DFT results

compound, symmetry, case, theory, result
monoclinic Sn₂SiS₄, No. 14, -, "a learned potential, on slabs that it relaxed and DFT didn't", "area-weighted surface energy of the Wulff shape (MLIP-relaxed slabs, no DFT relaxation) 0.28 J m-2; area fraction of the dominant facet family in the Wulff shape (MLIP-relaxed slabs, no DFT relaxation) 39 %; equilibrium morphology flatness from MLFF-optimised slabs without DFT re-optimisation 1.7; elongation of the equilibrium crystal shape from slabs relaxed with a machine-learned potential rather than DFT 1.1; Wulff shape sphericity (MLIP-relaxed slabs, no DFT relaxation) 0.87"
hexagonal α-aluminium sulfide, -, -, "a learned potential, on slabs that it relaxed and DFT didn't", "area-weighted surface energy of the Wulff shape (MLIP-relaxed slabs, no DFT relaxation) 0.68 J m-2; area fraction of the dominant facet family in the Wulff shape (MLIP-relaxed slabs, no DFT relaxation) 66 %; equilibrium morphology flatness from MLFF-optimised slabs without DFT re-optimisation 1; elongation of the equilibrium crystal shape from slabs relaxed with a machine-learned potential rather than DFT 1.33; Wulff shape sphericity (MLIP-relaxed slabs, no DFT relaxation) 0.94"
cubic Li₂PdCu, No. 225, face: (1 0 0), "a learned potential, on slabs that it relaxed and DFT didn't", "area-weighted surface energy of the Wulff shape (MLIP-relaxed slabs, no DFT relaxation) 1.02 J m-2; area fraction of the dominant facet family in the Wulff shape (MLIP-relaxed slabs, no DFT relaxation) 70 %; equilibrium morphology flatness from MLFF-optimised slabs without DFT re-optimisation 1; elongation of the equilibrium crystal shape from slabs relaxed with a machine-learned potential rather than DFT 1; Wulff shape sphericity (MLIP-relaxed slabs, no DFT relaxation) 0.95; area fraction of {100} facets in the Wulff shape (MLIP-relaxed slabs, no DFT relaxation) 1 %"
KLaTi3Bi3Sb2, C2/m, -, "a learned potential, on slabs that it relaxed and DFT didn't", "area-weighted surface energy of the Wulff shape (MLIP-relaxed slabs, no DFT relaxation) 0.36 J m-2; area fraction of the dominant facet family in the Wulff shape (MLIP-relaxed slabs, no DFT relaxation) 72 %; equilibrium morphology flatness from MLFF-optimised slabs without DFT re-optimisation 4.71; elongation of the equilibrium crystal shape from slabs relaxed with a machine-learned potential rather than DFT 1.03; Wulff shape sphericity (MLIP-relaxed slabs, no DFT relaxation) 0.62"
trigonal SnO₂ (tin dioxide), No. 150, -, "a learned potential, on slabs that it relaxed and DFT didn't", "area-weighted surface energy of the Wulff shape (MLIP-relaxed slabs, no DFT relaxation) 1.68 J m-2; area fraction of the dominant facet family in the Wulff shape (MLIP-relaxed slabs, no DFT relaxation) 46 %; equilibrium morphology flatness from MLFF-optimised slabs without DFT re-optimisation 1.05; elongation of the equilibrium crystal shape from slabs relaxed with a machine-learned potential rather than DFT 1; Wulff shape sphericity (MLIP-relaxed slabs, no DFT relaxation) 0.96"
KAgMo3O10, Pnma, -, "a learned potential, on slabs that it relaxed and DFT didn't", "area-weighted surface energy of the Wulff shape (MLIP-relaxed slabs, no DFT relaxation) 0.34 J m-2; area fraction of the dominant facet family in the Wulff shape (MLIP-relaxed slabs, no DFT relaxation) 54 %; equilibrium morphology flatness from MLFF-optimised slabs without DFT re-optimisation 1.08; elongation of the equilibrium crystal shape from slabs relaxed with a machine-learned potential rather than DFT 1.82; Wulff shape sphericity (MLIP-relaxed slabs, no DFT relaxation) 0.87"
trigonal LiNb₈B₃O₈, No. 164, face: (0 0 1), "a learned potential, on slabs that it relaxed and DFT didn't", "area-weighted surface energy of the Wulff shape (MLIP-relaxed slabs, no DFT relaxation) 0.72 J m-2; area fraction of the dominant facet family in the Wulff shape (MLIP-relaxed slabs, no DFT relaxation) 61 %; equilibrium morphology flatness from MLFF-optimised slabs without DFT re-optimisation 3.62; elongation of the equilibrium crystal shape from slabs relaxed with a machine-learned potential rather than DFT 1; Wulff shape sphericity (MLIP-relaxed slabs, no DFT relaxation) 0.68; area fraction of {001} facets in the Wulff shape (MLIP-relaxed slabs, no DFT relaxation) 61 %"
RbHfON, P4/nmm, face: (0 0 1), "a learned potential, on slabs that it relaxed and DFT didn't", "area-weighted surface energy of the Wulff shape (MLIP-relaxed slabs, no DFT relaxation) 0.56 J m-2; area fraction of the dominant facet family in the Wulff shape (MLIP-relaxed slabs, no DFT relaxation) 65 %; equilibrium morphology flatness from MLFF-optimised slabs without DFT re-optimisation 3.63; elongation of the equilibrium crystal shape from slabs relaxed with a machine-learned potential rather than DFT 1; Wulff shape sphericity (MLIP-relaxed slabs, no DFT relaxation) 0.67; area fraction of {001} facets in the Wulff shape (MLIP-relaxed slabs, no DFT relaxation) 65 %"
tetragonal Rb₂MgSnSe₂S₂, No. 113, -, "a learned potential, on slabs that it relaxed and DFT didn't", "area-weighted surface energy of the Wulff shape (MLIP-relaxed slabs, no DFT relaxation) 0.35 J m-2; area fraction of the dominant facet family in the Wulff shape (MLIP-relaxed slabs, no DFT relaxation) 54 %; equilibrium morphology flatness from MLFF-optimised slabs without DFT re-optimisation 1; elongation of the equilibrium crystal shape from slabs relaxed with a machine-learned potential rather than DFT 2.13; Wulff shape sphericity (MLIP-relaxed slabs, no DFT relaxation) 0.86"
cubic TaRu₃, No. 221, -, "a learned potential, on slabs that it relaxed and DFT didn't", "area-weighted surface energy of the Wulff shape (MLIP-relaxed slabs, no DFT relaxation) 3.20 J m-2; area fraction of the dominant facet family in the Wulff shape (MLIP-relaxed slabs, no DFT relaxation) 50 %; equilibrium morphology flatness from MLFF-optimised slabs without DFT re-optimisation 1; elongation of the equilibrium crystal shape from slabs relaxed with a machine-learned potential rather than DFT 1; Wulff shape sphericity (MLIP-relaxed slabs, no DFT relaxation) 0.96"
tetragonal SiO₂ (silica), No. 139, -, "a learned potential, on slabs that it relaxed and DFT didn't", "area-weighted surface energy of the Wulff shape (MLIP-relaxed slabs, no DFT relaxation) 0.57 J m-2; area fraction of the dominant facet family in the Wulff shape (MLIP-relaxed slabs, no DFT relaxation) 66 %; equilibrium morphology flatness from MLFF-optimised slabs without DFT re-optimisation 1.04; elongation of the equilibrium crystal shape from slabs relaxed with a machine-learned potential rather than DFT 1; Wulff shape sphericity (MLIP-relaxed slabs, no DFT relaxation) 0.81"
LiFe4B4, P42/n, -, "a learned potential, on slabs that it relaxed and DFT didn't", "area-weighted surface energy of the Wulff shape (MLIP-relaxed slabs, no DFT relaxation) 2.44 J m-2; area fraction of the dominant facet family in the Wulff shape (MLIP-relaxed slabs, no DFT relaxation) 18 %; equilibrium morphology flatness from MLFF-optimised slabs without DFT re-optimisation 1; elongation of the equilibrium crystal shape from slabs relaxed with a machine-learned potential rather than DFT 1.42; Wulff shape sphericity (MLIP-relaxed slabs, no DFT relaxation) 0.95"